compound, symmetry, system, method, remark, result
CH2CHCH on the (100) surface of iridium, -, -, RPBE//rev-vdW-DF2, the same calculation in rev-vdW-DF2 missed its lab check, formation energy with CH4(g) and H2(g) as reference states 2.78 eV
Mo, Im-3m, "Ru-Cl pair (Ru on Mo's site and Cl on Mo's site), 108-site supercell, 3.04 Å apart, on lattice sites 2.73 Å apart, sharing no host neighbours", RPBE on rescaled r2SCAN geometries, the same calculation in r2SCAN missed its lab check on indium's pairs in Cu and Ag, binding energy of the complex (positive if association is favoured) 0.304 eV
gaseous AlH(nBu), -, name: butylhydridoaluminium, binary-encounter-Bethe (BEB) theory on G0W0 levels//ωB97X-D3(BJ), not checked against measurements, total electron-impact ionization cross section at 50 eV 15.6 Å²; total electron-impact ionization cross section at 70 eV 16.0 Å²; total electron-impact ionization cross section at 100 eV 15.2 Å²; total electron-impact ionization cross section at 200 eV 11.5 Å²; total electron-impact ionization cross section at 500 eV 6.57 Å²; total electron-impact ionization cross section at 1000 eV 3.93 Å²
"O2 adsorbed on chlorinated α-Al2O3(0001), with 5.1 terminal Cl and 5.1 bridging OH per nm²", -, "coverage 0.73 per nm², intact", r2SCAN+rVV10, -, adsorption-induced deformation energy of the surface 0.00 eV; adsorbate deformation energy 0.00 eV; adsorbate-surface interaction energy E_int at the adsorbed geometry -0.08 eV; nonlocal dispersion contribution to the adsorption energy -0.06 eV; ΔZPE_ads 0.01 eV; highest normal-mode wavenumber of the adsorbate in the harmonic approximation 1624 cm^-1
amorphous InGaZnO4 with 6.9 OH per nm², -, "reaction O-H* + O-SiH2(NEt2)* → (O)2SiH2* + HNEt2 (later ligand exchange; following O-H* + SiH2(NEt2)2 → O-SiH2(NEt2)* + HNEt2; the grafted Si is bonded to one O of the surface), 1.16 nm² cell", ωB97M-V//r2SCAN+rVV10, "r2SCAN+rVV10 missed its lab check on barriers; may be largely strain; one patch of a glass that a learned potential made; the path ends above the lowest product, and the step's own rise may be far lower", "energetic span of the reaction path, desorption included (largest rise from any state to a later one) 1.65 eV"
P-covered Rh(100) surface (atomic P adlayer), -, 1.16 nm² cell, r2SCAN+rVV10//rev-vdW-DF2, -, "average formation energy per adsorbate with respect to PH3 and H2 gases, 0.9 adsorbates/nm² -3.22 eV; average formation energy per adsorbate with respect to PH3 and H2 gases, 2.6 adsorbates/nm² -3.22 eV; average formation energy per adsorbate with respect to PH3 and H2 gases, 5.2 adsorbates/nm² -3.12 eV; average formation energy per adsorbate with respect to PH3 and H2 gases, 6.0 adsorbates/nm² -3.09 eV; average formation energy per adsorbate with respect to PH3 and H2 gases, 7.7 adsorbates/nm² -2.77 eV; average formation energy per adsorbate with respect to PH3 and H2 gases, 8.6 adsorbates/nm² -2.54 eV"
clean AlN(10-10) slab, -, "Hf atom (in C9H17HfN2; bonded to 2 N and 5 C, and to 2 N of the surface) of reacted HfCp(NMe2)3 (split into C9H17HfN2 (on Al and N) and C2H6N (on Al)), coverage 0.59 per nm²", PBEsol ΔSCF on r2SCAN+rVV10 geometries, "its lab check passed, but had no case like this; its calibration, in a metal, may not carry over; other products may be lower; less sure, as electrons probably drifted into a level that the hole pulls down; less sure for a transition metal in a compound", "Hf 4f7/2 core-level binding energy (CLBE, from the surface's pre-adsorption vacuum level, aligned to one measured peak) 21.32 eV"
rearranged form of bare β-Si3N4(0001), -, "one impact of a neutral 25 eV Ne atom, incident along the normal, on a line that passes 1.78 Å from N 0.8 Å below the top and 0.46 Å from Si 1.9 Å below the top, slab at 0 K, depths below the host's highest atom, negative above it", r2SCAN molecular dynamics, "one trajectory, not a mean", projectile depth at 0.8 fs -1.52 Å; projectile depth at 5 fs -0.87 Å; projectile depth at 9.3 fs -0.23 Å; projectile depth at 13.6 fs 0.39 Å; projectile depth at 18.3 fs 0.90 Å; projectile depth at 20.5 fs 1.01 Å